{"formula": "β-Ga2O3", "sg": "C2/m", "case": "Fe on Ga's site next to Sn on Ga's site, in its lowest form at each charge", "xc": "HSE06", "remark": "the supercell may bias an open shell's anisotropy; not checked against measurements", "slope of the defect formation energy versus biaxial strain in the (001) plane (tensile positive) for charge state 0 [meV/%]": -188, "dE_f/dε (uniaxial stress ∥ [100], tensile ε > 0, q = 0) [meV/%]": -32}
{"formula": "InGaZnO₄ in the amorphous phase", "case": "O atom (bonded to 2 Ga and 2 Zn; 3.76 Å from the defect) at an O vacancy with one H 2.4 Å away (charge -1; as H on metal; the missing O was bonded to 3 In and 1 Ga; the metals nearest to the vacant site are Ga at 1.4 Å, In at 1.9 Å, In at 2.1 Å, In at 2.5 Å and Ga at 3.4 Å)", "xc": "HSE06 on r²SCAN geometries", "remark": "such values missed their lab check; a learned potential made the glass; it may ionize in a larger cell; metals trap two of the electrons, and in HSE06 such forms are almost never as stable as charge +1; the sign means little, as η is near 1", "¹⁷O quadrupolar coupling constant C_Q [MHz]": -3.03}
{"formula": "Ti₂AlC", "sg": "P6₃/mmc, no. 194", "case": "MAX-phase structure, in shear on (0001) along [1-100], other stresses relaxed", "xc": "r²SCAN", "shortest interatomic distance d(Ti–Al) at the highest stress for pairs that were neighbours before straining [Å]": 2.79, "longest Ti-Al distance at maximum stress among pairs that are neighbours in the undeformed lattice [Å]": 3.27, "shortest interatomic distance d(Ti–C) at the highest stress for pairs that were neighbours before straining [Å]": 2.07, "longest Ti-C distance at maximum stress among pairs that are neighbours in the undeformed lattice [Å]": 2.12, "minimum Al–Al distance at maximum stress among atoms that are neighbors in the unstrained crystal [Å]": 3.05, "maximum Al-Al distance at maximum stress among pairs that are neighbors at zero strain [Å]": 3.06}
{"formula": "clean Si0.5Ge0.5(001)-2×1", "case": "band of the Si-Si stretch of SiH2 bonded to C and Si (mixed with the motion of the slab's own bonds; one mode per cell) at the reacting site after the step SiH3CH3(g) → SiH2CH3* + H* (at the two atoms of one dimer (bare Si and bare Si)), 2.5 nm² cell", "xc": "r²SCAN+rVV10", "remark": "the product may have lower forms", "d_avg of the bonds involved in the stretching mode [Å]": 2.337, "bond-projected interatomic force constant in Cartesian coordinates [eV/Å²]": 9.0, "share of the assigned vibration in the band [%]": 57}
{"formula": "the reaction MoO2Br2* + SiCl3* → MoO2Br* + SiBrCl3* on Si-terminated Mo5Si3(110)", "xc": "r²SCAN+rVV10//rev-vdW-DF2", "remark": "this method puts whole depositions too far uphill", "ΔE of reaction with adsorbates at infinite separation [eV]": 1.01}
{"formula": "otherwise clean AlAs(110)", "case": "reaction H* + H* → H2(g) (recombinative desorption) at two bonded surface atoms (Al-H and As-H), 1.36 nm² cell", "xc": "transition-state theory on r²SCAN+rVV10", "remark": "this method missed its lab check on barriers; a higher saddle may lie on the way", "log₁₀[k(400 °C)/s⁻¹] for the barrier-crossing step": 4.8, "log₁₀[k(550 °C)/s⁻¹] for the barrier-crossing step": 6.3, "log₁₀[k(700 °C)/s⁻¹] for the barrier-crossing step": 7.4}
{"formula": "cleavage by aqueous HCl of the Ge–N bond in a GeF₃-NHGe(OH)₃ cluster modeling the oxidized surface of germanium nitride", "case": "3 further explicit waters, etchant at 1 mol/L, its parts already together, associative path", "xc": "r²SCAN-D4/SMD//B3LYP-D4", "remark": "this method missed its lab check; the change with temperature is unreliable; rough, as its top isn't a saddle", "common logarithm of the transition-state theory (TST) rate per bond per second with 1 molar pre-associated etchant at 80 °C": 5.8}
{"formula": "GaP", "sg": "F4̄3m, no. 216", "case": "PKA on the Ga sublattice, bonded to 4 P, 144-atom cell at 0 K, kicked along [-1 0.15 0.55], 46° from pointing at a bonded neighbour, on a line that passes 1.1 Å from the P atom 4.4 Å ahead, one trajectory after a recoil of 27.1 eV", "xc": "r²SCAN molecular dynamics", "excess potential energy over the defect-free crystal at t = 5.22 fs [eV]": 0.98, "excess potential energy over the defect-free crystal at t = 7.88 fs [eV]": 2.05, "excess potential energy over the defect-free crystal at t = 11.99 fs [eV]": 3.67, "excess potential energy over the defect-free crystal at t = 17.75 fs [eV]": 4.60, "excess potential energy over the defect-free crystal at t = 26.87 fs [eV]": 6.83, "excess potential energy over the defect-free crystal at t = 39.2 fs [eV]": 13.31}
{"formula": "SiH2CH3 adsorbed on Ru/Si-terminated CsCl-type RuSi(110) precovered with 3.1 PF3 per nm²", "case": "0.97 nm² cell", "xc": "rev-vdW-DF2", "remark": "this method missed its lab check on clean surfaces", "energy of formation from CH₄(g), SiH₄(g) and H₂(g) [eV]": -1.01, "change in adsorbate binding energy from the clean surface (positive = weakened, negative = strengthened) [eV]": 0.16}
{"formula": "a single Cu adatom on two layers of pseudomorphic Zn on Cu(100)", "xc": "RPBE", "remark": "the same calculation in r2SCAN+rVV10 missed its lab check on metal adatoms; a lower site may have been missed; the adatom is metastable, as it's lower once it enters or rearranges the surface; the adatom is partly embedded, or the surface buckles under it; the added element's arrangement is assumed", "E_ads (vs. isolated atom, negative = bound) [eV]": -2.627}
{"formula": "product complex formed when V(N(CH₃)₂)4 is silylated by SiH₄ in the gas phase to V(N(CH₃)₂)3(SiH₃) and HN(CH₃)₂", "case": "doublet", "xc": "r²SCAN-D4//ωB97X-D3(BJ)", "remark": "not checked against measurements", "enthalpy at 298 K with respect to the infinitely separated reactants [kJ mol⁻¹]": 59.6}
{"formula": "monoclinic ZrO2", "sg": "P21/c", "case": "C on O's site next to Mg on Zr's site, charge 0, spin 1, on the O site with 3 Zr at a mean 2.09 Å, about C1 symmetry, nucleus: Zr with 6 O at 2.04 to 2.32 Å and 1 C at 2.52 Å, 2.52 Å from the atom with the most spin", "xc": "r²SCAN on HSE06 geometries", "remark": "the sign means little, as η is near 1", "⁹¹Zr nuclear quadrupole coupling constant (NQCC) [MHz]": -45.3}
{"formula": "Ni atom inserted into amorphous SrTiO₃", "case": "Fermi level at mid-gap", "xc": "PBEsol on r²SCAN geometries", "remark": "not checked against measurements; a learned potential made the glass", "ground-state charge state [e]": 1}
{"formula": "amorphous In-Ga-Zn oxide (In:Ga:Zn = 1:1:4)", "case": "Zn atom (neighbours O at 1.94 and 1.95 Å; H at 1.75 Å; nearest metal Zn at 2.67 Å; 1.56 Å from the defect) at an O vacancy holding one H (charge -1; as H on metal; the missing O was bonded to 1 In and 2 Zn; nearest metals Zn at 1.6 Å, Zn at 1.8 Å, In at 1.8 Å, In at 2.8 Å and Zn at 2.8 Å)", "xc": "LAK on r²SCAN geometries", "remark": "such values missed their lab check; a learned potential made the glass; metals trap two of the electrons, and in HSE06 such forms are almost never as stable as charge +1", "C_Q(⁶⁷Zn) [MHz]": 24.7, "asymmetry ηQ of the quadrupole coupling tensor": 0.42}
{"formula": "bare Ti(0001) surface", "case": "Cl atom (in Cl4W; bonded to W, and to 2 Ti of the surface; one of 4 alike) of the adsorbed product of the step WCl5 → WCl4* + Cl*, coverage 0.84 per nm²", "xc": "r²SCAN on r²SCAN+rVV10 geometries", "remark": "the product may have lower forms", "ground-state Bader charge of Cl [e]": -0.72, "atoms-in-molecules (AIM) charge on Cl with the core vacancy present and its charge counted [e]": -0.15, "change in adsorbate Bader electron population from the ground state to the core-hole state (overestimates electron transfer)": 0.66, "spread of the Cl 2p3/2 initial-state shifts across like atoms (highest minus lowest) [eV]": 0.18}
{"formula": "amorphous oxide of Ga and Zn in the atomic ratio 5:1", "case": "O atom (bonded to 2 Ga and 1 Zn at 1.82 to 1.95 Å) (the higher in coupling of 2 such), defect-free, quenched sample 8", "xc": "r²SCAN", "remark": "such values missed their lab check; a learned potential made the glass", "¹⁷O quadrupolar coupling constant C_Q [MHz]": 5.46, "asymmetry ηQ of the quadrupole coupling tensor": 0.16}
{"formula": "HfSiO₄", "sg": "I4₁/amd, no. 141", "case": "titanium-vacancy pair (TiHf–VHf), in its lowest form at each charge", "xc": "HSE06", "remark": "not checked against measurements", "formation energy change ΔE_form of the defect in charge state 0 for a -1.5% hydrostatic change in cell volume [meV]": -98, "formation energy change ΔE_form of the defect in charge state 0 for a +1.5% hydrostatic change in cell volume [meV]": 17, "formation energy at -2% (001) biaxial strain relative to the unstrained crystal, q = 0 [meV]": -456, "formation energy at +2% (001) biaxial strain relative to the unstrained crystal, q = 0 [meV]": -109, "E_form(ε = -1%) − E_form(ε = 0), uniaxial σ ∥ [100], q = 0, lowest-energy orientation [meV]": -76, "E_form(ε = +1%) − E_form(ε = 0), uniaxial σ ∥ [100], q = 0, lowest-energy orientation [meV]": 6}
{"formula": "fragmentation of the vapor-phase tetrahydrofuran complex MoO₂Cl₂(C4H8O) on electron capture into O⁻ and MoOCl₂(C4H8O)", "case": "thf: tetrahydrofuran", "xc": "ωB97M-V//ωB97X-D3(BJ)", "remark": "not checked against measurements; a ground state's spin is unsure", "thermochemical reaction threshold ΔE(0 K) [eV]": 3.80}
{"formula": "w-AlN", "case": "germanium-silicon pair (GeAl–SiAl), charge +1, spin 1/2, about Cs symmetry, nucleus: Al with 4 N at 1.88 to 1.90 Å, 3.13 Å from the atom with the most spin, mean of 2 alike", "xc": "PBEsol on HSE06 geometries", "remark": "this charge is never the stable one", "quadrupole coupling constant CQ(²⁷Al) [MHz]": -2.90, "net spin within the atom's Voronoi cell [electrons]": 0.005}
{"formula": "ordered In₀.₂₅Al₀.₇₅As", "sg": "P4̄3m, no. 215", "case": "magnesium at an interstitial site (Mgᵢ), an ordered alloy", "xc": "DD-RSH-CAM", "remark": "a further charge may be stable; a lower state may be missing; this method missed its lab check", "maximum stable charge state [e]": 2}
{"formula": "the reaction WF6* → WF5* + F* on Si-terminated tetragonal WSi2(112) precovered with 18.5 W per nm²", "case": "1.24 nm² cell", "xc": "harmonic transition-state theory on RPBE//rev-vdW-DF2", "remark": "an adsorbed state may be short-lived; it may split as it lands; the layer is metastable; only an estimate, as no saddle converged; may be too fast, as any rise to the separated fragments isn't counted", "log10(kf/s⁻¹) at 200 °C": 12.7, "log10(kf/s⁻¹) at 300 °C": 12.7, "log10(kf/s⁻¹) at 400 °C": 12.7}
{"formula": "In at the Σ7 (321)[-111] symmetric tilt grain boundary in bcc Mo", "case": "one solute atom per 0.93 nm²", "xc": "RPBE", "remark": "the same calculation in r2SCAN missed its lab check", "min E_seg vs. substitutional solute in bulk Mo (E_seg < 0: segregation favored) [eV]": -0.94}
{"formula": "pristine In₀.₅Ga₀.₅As(110)", "case": "N atom (in F2N; bonded to 2 F, and to As of the surface) of reacted NF3 (split into F2N (on As) and F (on Ga and In)), coverage 0.69 per nm²", "xc": "r²SCAN on r²SCAN+rVV10 geometries", "remark": "the alloy is an ordered stand-in; other products may be lower", "ground-state Bader charge of N [e]": 0.18}
{"formula": "dehydrated a-SiO₂ (strained, exposed Si sites, 1.4 free OH nm⁻²)", "case": "N atom (bonded to 2 C and Sn, and to Si of the surface; one of 2 alike) of intact adsorbed Sn(NMe2)4, coverage 0.69 per nm²", "xc": "r²SCAN ΔSCF on r²SCAN+rVV10 geometries", "remark": "its lab check passed, but had no case like this; one small patch, and a learned potential made the glass; the surface is metastable, as it has a lower form", "BE(N 1s) relative to E_vac of the surface prior to adsorption (single-line experimental calibration) [eV]": 405.05}